{"formula": "Mg7PbSe6Te2", "sg": "Amm2, No. 38", "case": "under uniaxial strain of -2.4% in the [001] direction", "xc": "PET-MAD-S 1.6 (machine-learned potential)", "cell volume per atom [Å³ per atom]": 29.4}
{"formula": "Ga2AlSb3", "sg": "P3m1, No. 156", "xc": "GW (G0W0 from PBEsol)", "calculated smallest valence-to-conduction band gap at the same k-point [eV]": 0.838}